DFT results

## Ti3GaC2 (P63/mmc)
r2SCAN meta-GGA results
E_form: -0.9 eV atom⁻¹

## KCd(NO2)3 (R3)
r2SCAN+rVV10 results
E_form: -0.8 eV atom⁻¹

## Cu3Ag7 (C2/m), no spin
r2SCAN meta-GGA results
E_form: 0.1 eV atom⁻¹

## Ag2GaTe3 (Cc)
r2SCAN meta-GGA results
E_form: -0.2 eV atom⁻¹

## BaPt2Al (P63/mmc)
r2SCAN meta-GGA results
E_form: -1.0 eV atom⁻¹

## SrTcO3 (Pnma)
r2SCAN meta-GGA results
E_form: -2.4 eV atom⁻¹

## V4IrC2 (Cmcm)
r2SCAN meta-GGA results
E_form: -0.5 eV atom⁻¹

## WRu3 (P-6m2)
r2SCAN meta-GGA results
E_form: 0.1 eV atom⁻¹